Task: estimate the PBEsol result for orthorhombic Na4Cu2PSb in Amm2.
Answer: polycrystalline transverse sound velocity 2.192 km/s and elastic Debye temperature θD 260.5 K

Q: What does PBEsol give for tetragonal FrLiHgSe2 in I-4m2?
A: The polycrystalline transverse sound velocity is 1.472 km/s and the elastic Debye temperature θD is 159.8 K.

Q: What does PBEsol give for tetragonal TiMnPd6 in P4/mmm (under 10 GPa)?
A: The polycrystalline transverse sound velocity is 2.924 km/s and the elastic Debye temperature θD is 407.2 K.

Task: estimate the PBEsol result for rhombohedral SrSiF in R-3m.
Answer: polycrystalline transverse sound velocity 3.240 km/s and elastic Debye temperature θD 396.2 K

Task: estimate the PET-MAD-S 1.6 (machine-learned potential) result for cubic VRu2Ga in Pm-3m.
Answer: polycrystalline transverse sound velocity 3.205 km/s and elastic Debye temperature θD 447.6 K

Task: estimate the PET-MAD-S 1.6 (machine-learned potential) result for orthorhombic Cd4SeSPo2 in Ama2.
Answer: polycrystalline transverse sound velocity 1.442 km/s and elastic Debye temperature θD 152.0 K

Task: estimate the MACE-MPA-0 (machine-learned potential) result for orthorhombic Al5PAs3Sb in C222 (C2 ordered phase, 40% dissimilar pairs).
Answer: polycrystalline transverse sound velocity 3.097 km/s and elastic Debye temperature θD 358.2 K

Q: What does MACE-MPA-0 (machine-learned potential) give for orthorhombic Mg4GaPb in Imma?
A: The polycrystalline transverse sound velocity is 2.126 km/s and the elastic Debye temperature θD is 241.3 K.

Task: estimate the PET-OMat-S (machine-learned potential) result for orthorhombic PbCd2HgSe4 in Aem2.
Answer: polycrystalline transverse sound velocity 1.056 km/s and elastic Debye temperature θD 111.6 K

Task: estimate the SevenNet-l3i5 (machine-learned potential) result for orthorhombic RhNiCu2Al4 in Imm2 (remark: doubtful: it relaxed to a cell whose proportions differ from the given one's by over 8%).
Answer: polycrystalline transverse sound velocity 2.269 km/s and elastic Debye temperature θD 323.9 K

Q: What does r2SCAN give for hexagonal Mn3Pb in P6_3/mmc (under 2 GPa)?
A: The polycrystalline transverse sound velocity is 2.215 km/s and the elastic Debye temperature θD is 280.8 K.

Task: estimate the r2SCAN result for D019 Mn3Sn (under 2 GPa).
Answer: polycrystalline transverse sound velocity 2.844 km/s and elastic Debye temperature θD 369.4 K

Task: estimate the PBEsol result for tetragonal MnCo4Ge6 in I-42m.
Answer: polycrystalline transverse sound velocity 3.118 km/s and elastic Debye temperature θD 427.7 K

Task: estimate the MACE-MPA-0+D3(BJ) (machine-learned potential) result for monoclinic Cu2B2SSe3 in Pc.
Answer: polycrystalline transverse sound velocity 2.641 km/s and elastic Debye temperature θD 348.9 K

Task: estimate the PBEsol result for trigonal TaNb2TiCo8 in P3m1.
Answer: polycrystalline transverse sound velocity 3.200 km/s and elastic Debye temperature θD 464.1 K

Q: What does r2SCAN give for hexagonal IrCo5 in P-62m?
A: The polycrystalline transverse sound velocity is 2.909 km/s and the elastic Debye temperature θD is 430.9 K.

Q: What does MACE-MPA-0 (machine-learned potential) give for TaV3Co4Ge4 in P-1?
A: The polycrystalline transverse sound velocity is 2.812 km/s and the elastic Debye temperature θD is 397.0 K.

Task: estimate the SevenNet-0 (machine-learned potential) result for Ti3B2O in C2/c.
Answer: polycrystalline transverse sound velocity 4.880 km/s and elastic Debye temperature θD 728.5 K

Q: What does MACE-MPA-0 (machine-learned potential) give for Nb3TiSi2Sn2 in P-6m2?
A: The polycrystalline transverse sound velocity is 3.109 km/s and the elastic Debye temperature θD is 387.1 K.

Q: What does SevenNet-0 (machine-learned potential) give for trigonal CuGeF6 in P3?
A: The polycrystalline transverse sound velocity is 1.943 km/s and the elastic Debye temperature θD is 275.1 K.

Task: estimate the r2SCAN result for tetragonal Pt4Ni4Ga in I4/mmm.
Answer: polycrystalline transverse sound velocity 2.444 km/s and elastic Debye temperature θD 345.9 K

Task: estimate the MACE-MPA-0 (machine-learned potential) result for orthorhombic Cu2ZnGaTe4 in Ama2.
Answer: polycrystalline transverse sound velocity 1.774 km/s and elastic Debye temperature θD 194.4 K

Q: What does PBEsol give for Co2PtNiN in P4/mmm (at 10 GPa)?
A: The polycrystalline transverse sound velocity is 3.093 km/s and the elastic Debye temperature θD is 476.0 K.

Q: What does PET-OMat-S (machine-learned potential) give for monoclinic Sc3SbTe2 in C2/m (ordered variant in C2/m)?
A: The polycrystalline transverse sound velocity is 2.269 km/s and the elastic Debye temperature θD is 255.7 K.